r2SCAN gives CaFeAgP (space group P4/nmm) a ⟨V_Bader⟩(Ca) of 14.2 Å^3, a ⟨V_Bader⟩(Fe) of 11.8 Å^3, a ⟨V_Bader⟩(Ag) of 25.7 Å^3 and a ⟨V_Bader⟩(P) of 24.5 Å^3.
r2SCAN gives Fr2NaScF6 (space group Fm-3m) a ⟨V_Bader⟩(Fr) of 34.7 Å^3, a ⟨V_Bader⟩(Na) of 9.1 Å^3, a ⟨V_Bader⟩(Sc) of 8.1 Å^3 and a ⟨V_Bader⟩(F) of 15.6 Å^3.
r2SCAN gives SrIrAl₂ (space group Cmcm) a ⟨V_Bader⟩(Sr) of 20.5 Å^3, a ⟨V_Bader⟩(Ir) of 41.5 Å^3 and a ⟨V_Bader⟩(Al) of 13.4 Å^3.
r2SCAN+U+rVV10 predicts that PbFe2Cl8 (space group C2/m) has a ⟨V_Bader⟩(Pb) of 24.3 Å^3, a ⟨V_Bader⟩(Fe) of 11.2 Å^3 and a ⟨V_Bader⟩(Cl) of 32.1 Å^3.
r2SCAN+U gives CrRhSbO₆ (space group P4₂nm) a ⟨V_Bader⟩(Cr) of 7.5 Å^3, a ⟨V_Bader⟩(Rh) of 10.9 Å^3, a ⟨V_Bader⟩(Sb) of 9.0 Å^3 and a ⟨V_Bader⟩(O) of 11.4 Å^3.
r2SCAN gives Y₃BeCrS₇ (space group P6₃) a ⟨V_Bader⟩(Y) of 14.6 Å^3, a ⟨V_Bader⟩(Be) of 2.0 Å^3, a ⟨V_Bader⟩(Cr) of 9.4 Å^3 and a ⟨V_Bader⟩(S) of 26.4 Å^3.
r2SCAN+rVV10 predicts that InHfS₂ (space group P3m1) has a ⟨V_Bader⟩(In) of 31.1 Å^3, a ⟨V_Bader⟩(Hf) of 12.1 Å^3 and a ⟨V_Bader⟩(S) of 25.6 Å^3.
r2SCAN gives MgPd₁₂Al₃ (space group P4/mmm) a ⟨V_Bader⟩(Mg) of 5.4 Å^3, a ⟨V_Bader⟩(Pd) of 17.3 Å^3 and a ⟨V_Bader⟩(Al) of 7.2 Å^3.
r2SCAN gives Zr₅Ga₃ (space group P6₃/mcm) a ⟨V_Bader⟩(Zr) of 17.8 Å^3 and a ⟨V_Bader⟩(Ga) of 24.8 Å^3.
r2SCAN gives Pd₄AuBi (space group C2/m) a ⟨V_Bader⟩(Pd) of 16.2 Å^3, a ⟨V_Bader⟩(Au) of 18.2 Å^3 and a ⟨V_Bader⟩(Bi) of 18.5 Å^3.
r2SCAN predicts that BaZn2In2 (space group P4/nmm) has a ⟨V_Bader⟩(Ba) of 28.0 Å^3, a ⟨V_Bader⟩(Zn) of 21.7 Å^3 and a ⟨V_Bader⟩(In) of 28.1 Å^3.
r2SCAN+rVV10 predicts that KBiCuBr5 (space group C2/c) has a ⟨V_Bader⟩(K) of 23.1 Å^3, a ⟨V_Bader⟩(Bi) of 22.5 Å^3, a ⟨V_Bader⟩(Cu) of 15.8 Å^3 and a ⟨V_Bader⟩(Br) of 39.4 Å^3.